Simulation summary

transition-state theory on rev-vdW-DF2//r2SCAN+rVV10 gives the reaction O-[C3H9Si]* + Si(OH)(OtBu)3 → O-Si(OtBu)3* + [C3H9Si]OH (Si(OH)(OtBu)3 = tris(tert-butoxy)(hydroxy)silane) at a full inhibitor layer of (dimethylamino)trimethylsilane (bound by SiMe3(NMe2) + H* → SiC3H9* + C2H7N; 0.7 per nm²) on methylated amorphous SiO2 (a model of SiOCH), with 2.8 Si-CH3 and 1.4 OH per nm² (1.45 nm² cell, gas at 10 Pa) (remark: not checked against measurements; a higher saddle may lie on the way; from a constrained structure, not a true saddle; one patch of a glass that a learned potential made; the slab may have a lower form; with estimated vibrations) a base-10 logarithm of the unimolecular rate constant from the adsorbed state in s⁻¹ at 250 °C of -19.4. optB88-vdW//r2SCAN+rVV10 gives MoCl5 adsorbed on a full inhibitor layer of 1-octanethiol (bound by OctSH → C8H17S* + ½ H2; 6.1 per nm²) on bare W(110) surface (simulation cell cross-section 1.48 nm²) (remark: not checked against measurements; the adsorbed precursor is ionized, so this holds only at about one per cell) a molecular adsorption energy (negative if bound) of -0.94 eV. transition-state theory on ωB97M-V//r2SCAN+rVV10 gives the reaction Cl* + aniline → NHPh* + HCl on chlorinated monoclinic HfO2(-111), with 2.3 terminal Cl and 6.9 bridging Cl per nm² (1.31 nm² cell, gas at 10 Pa) (remark: r2SCAN+rVV10 missed its lab check on sticking probabilities; a lower path may exist; includes the strain of a crowded layer; the saddle may be that of another motion) an activation energy of the reaction from the adsorbed state, from the local Arrhenius slope at 250 °C of 1.51 eV, a base-10 logarithm of the unimolecular rate constant from the adsorbed state in s⁻¹ at 250 °C of -3.2, a common logarithm of the rate coefficient for the reverse process (per second) at 250 °C of 7.4 and a log10 of the reaction probability at 250 °C of -14.4. r2SCAN+rVV10 gives the reaction RuO4 → RuO3(Cl)* + O* (insertion of its Ru=O into the surface's bond to Cl, with what it took from the surface in brackets, in which further bonds part too) on Cu(100)(c(2×2))-Cl with Cl at θ = 0.5 in hollow sites of fourfold coordination (simulation cell cross-section 1.01 nm²) (remark: not checked against measurements; other bonds change too) an adsorbed-product state energy with respect to the isolated reactants of -0.90 eV. rev-vdW-DF2//r2SCAN+rVV10 gives the reaction [C2H4S2]H* + MoO2Cl2 → [C2H4S2]MoO2Cl* + HCl at a full inhibitor layer of 1,2-ethanedithiol (bound by ethanedithiol → C2H5S2* + ½ H2; 3.4 per nm²) on bare TiN(100) (1.78 nm² cell) (remark: not checked against measurements; the reference layer relaxed to a lower form) an E(separated products) − E(separated reactants) of -0.10 eV. rev-vdW-DF2//r2SCAN+rVV10 gives the reaction Ru(tmm)(CO)3 → Ru(tmm)(CO)2* + CO* (Ru(tmm)(CO)3 = tricarbonyl(trimethylenemethane)ruthenium) at a full inhibitor layer of octylphosphonic acid (bound by OctPO3H2 → PC8H18O3* + ½ H2; 5.7 per nm²) on bare Ru(0001) surface (simulation cell cross-section 1.57 nm²) (remark: not checked against measurements; a surface atom is drawn up, over an unknown barrier; an inhibitor lifts off the surface, over an unknown barrier; includes a rearrangement of the surface; other bonds change too; the top may be a constrained point on the way into the layer) a transition-state energy referenced to the reactants at infinite separation of 7.46 eV and a shift of the transition-state energy by the inhibitor, inhibited less uninhibited surface, each at its best site of 10.80 eV. transition-state theory on r2SCAN+rVV10 predicts that the reaction MoF6 → MoF4* + F* + F* at a full inhibitor layer of pyridine (bound by pyridine → C5H4N* + ½ H2; 4.6 per nm²), less one molecule per cell, on bare Mo(110) surface (supercell area 1.54 nm², p_gas = 10 Pa) (remark: not checked against measurements; an unconfirmed saddle; the inhibitors move aside, over an unknown barrier; the product can fall back, so it assumes a further step that takes 1 s; with estimated vibrations) has a log10 of the site-normalised net rate (s⁻¹) at 250 °C, parallel reactions not considered of 4.2, a log10 of the site-normalised net rate (s⁻¹) at 400 °C, parallel reactions not considered of 3.9 and a log10 of the site-normalised net rate (s⁻¹) at 550 °C, parallel reactions not considered of 3.4.